DFT (PBEsol) gives In substituting for Cd in FrCdCl3 [Pm-3m] (1 in 8) a calculated largest spacing between adjacent energy levels near the Fermi level of 1.247 eV and a calculated ε(lowest unoccupied) − ε(highest occupied) of 0.000 eV. optB88-vdW gives the (100) surface of Mg2LaPd [Cmcm] (10.7 Å film) a DOS near E_F (about ±0.2 eV) of 0.767 states/eV per atom. SCAN+rVV10 gives lead substituting for titanium (PbTi) in TiPdTe₄ [No. 164] (substitution level 1/4) a substitution energy of 1.94 eV. N12 predicts that neutral vanadium on the iridium site in TiV₂Ir [No. 131] (32 atoms per supercell) has a DOS near E_F (about ±0.4 eV) of 0.981 states/eV per atom. r2SCAN meta-GGA gives niobium substituting for tungsten (NbW) in a sheet of Ag₂WSe₄ (substitution level 1/4) (remark: doubtful) a total magnetic moment per cell of 0.500 μB and a largest single-site spin moment (m_max) of 0.054 μB. vdW-DF2 gives palladium substituting for indium (PdIn) in wurtzite indium antimonide (12.5% Pd-doped) a calculated ε(lowest unoccupied) − ε(highest occupied) of 0.000 eV. DFT-LDA gives TiV₂Sn [No. 131] a DOS near E_F (about ±0.4 eV) of 1.469 states/eV per atom. r2SCAN meta-GGA gives a (110)-oriented K₂Li₂SnTe₄ surface [No. 42] (4.3 Å thick) a calculated bandgap energy of 1.85 eV. DFT (PBEsol) gives a (001)-oriented IrSbAs surface [No. 14] (14.7 Å thick) a work function φ of 4.67 eV. LDA (VWN) predicts that a (101)-oriented MnAu₄Ag surface [No. 123] (9.4 Å thick) (remark: not the ground state; doubtful) has a DOS near E_F (about ±0.2 eV) of 0.395 states/eV per atom and a spin polarisation in the vicinity of the Fermi level of -22.03 %. HSE12s gives a (100)-oriented FePdNi₃ surface [No. 2] (8.2 Å thick) a magnetic moment of 1.32 μB/atom. HISS gives a (010)-oriented film of CaAgGe₂ (thickness ≈ 8 Å, indices referred to the ordered cell, Cu substituted for the outermost Ag) a calculated bandgap energy of 0.00 eV. HSE06 hybrid DFT predicts that a neutral Te-on-Ga antisite in In2GaTe2Se [I4mm] (30-atom cell, from the pure elements) (remark: doubtful: it includes the strain energy of another functional's geometry) has an E_form of 0.81 eV. r2SCAN meta-GGA predicts that a (101)-oriented CaTaIr surface [No. 129] (15.0 Å thick) has an E_surf of 1.64 J/m². HSEsol predicts that a (111)-oriented film of Mn₃Rh (thickness of about 8 Å, with substitution of the outermost Mn by Fe) (remark: doubtful: the cells may be in different spin or electronic states, so their differences needn't come from the stated change) has a magnetic moment of 2.80 μB/atom. r2SCAN meta-GGA predicts that a nanosheet of GeSbTe [No. 52] (2-layer stack) (remark: doubtful) has an orientationally averaged effective hole mass (harmonic average) of 0.896 m_e. HSE06 hybrid DFT predicts that CaHfSiO₅ [No. 15] has an E_form of -3.32 eV atom⁻¹. HSE06 hybrid DFT predicts that a (110)-oriented Zr₅TaZn₄ surface [No. 123] (9.4 Å thick) has a DOS near E_F (about ±0.2 eV) of 0.681 states/eV per atom. BEEF-vdW gives silver substituting for copper (AgCu) (site 1 of 4) in Mg₃YCu₈ [No. 8] (substitution level 1/24) a DOS near E_F (about ±0.4 eV) of 0.457 states/eV per atom. MS0 predicts that HfTiNbN₃ [No. 156] (remark: doubtful: it includes the strain energy of another functional's geometry) has an E_form of -1.52 eV atom⁻¹. r2SCAN+D3(BJ)-ATM predicts that Si substituting for N (site 6 of 8) in ZnN6 [C2] (1 in 48) (remark: doubtful) has a calculated largest spacing between adjacent energy levels near the Fermi level of 1.441 eV. MS0 gives a (100)-oriented Y₃Cu₂ surface [No. 65] (8.9 Å thick) (remark: doubtful: it includes the strain energy of another functional's geometry) an E_surf of 1.18 J/m². DFT (PBEsol) predicts that a (101̄0)-oriented Ba₂Ag₃In₆ surface [No. 189] (7.4 Å thick) has a work function φ of 3.08 eV. SCAN gives the neutral silicon vacancy (VSi) (site 3 of 4) in Si₄C [No. 12] (30 atoms per supercell) a DOS near E_F (about ±0.4 eV) of 0.171 states/eV per atom. DFT-LDA predicts that a neutral arsenic self-interstitial (Asᵢ) in Ga₆P₂As₃Sb [No. 25] (24-atom cell, chemical potentials of the pure elements) (remark: doubtful: it includes the strain energy of another functional's geometry) has an E_form of 2.69 eV. DFT (PBEsol) gives a (110)-oriented manganese gallate surface [No. 12] (8.6 Å thick) (remark: not the ground state) a largest single-site spin moment (m_max) of 4.107 μB. DFT (PBEsol) predicts that neutral antimony on the arsenic site (SbAs) in In₇As₂Sb₅ [No. 12] (42 atoms per supercell) has a DOS near E_F (about ±0.4 eV) of 0.544 states/eV per atom. r2SCAN meta-GGA predicts that a (100)-oriented Sc₃GeN surface [No. 127] (6.1 Å thick) has an E_surf of 1.41 J/m². DFT (PBEsol) predicts that a (100)-oriented MgNb₂Ir₂ surface [No. 127] (11.5 Å thick) has a work function φ of 4.16 eV. v2-sregTM predicts that LaAg2Zn10 [P-1] (remark: doubtful) has a DOS near E_F (about ±0.4 eV) of 0.379 states/eV per atom. PBEsol+DMFT gives a (101̄0)-oriented Sc₃RuAl₃Sn₂ surface [No. 189] (12.0 Å thick) a maximum long-time d-shell magnetic moment in the paramagnetic phase of 0.056 μB, a max. instantaneous d moment of 1.426 μB and an effective mass enhancement of 1.015. HSE06 hybrid DFT gives a (100)-oriented Fe₃Co surface [No. 129] (7.0 Å thick) a DOS near E_F (about ±0.2 eV) of 0.329 states/eV per atom, a spin polarisation in the vicinity of the Fermi level of -36.39 % and a largest single-site spin moment (m_max) of 3.358 μB.